PBE+U gives ordered CaZr0.5Ti0.5O3 (space group C2/m, monoclinic) (remark: doubtful: the cell and its end members may not have kept one structure) a mixing enthalpy with respect to Imma CaTiO3 and Imma CaZrO3 of 6.562 meV atom⁻¹.